First-principles data

crystal; functional; minimum adsorbate–surface C–Rh distance [Å]; r_max(C–C), adsorbate-internal bonds [Å]; C–H bond length in the adsorbate [Å]
CCHCHCC/Rh(100) adsorption system; rev-vdW-DF2; 2.02; 1.45; 1.09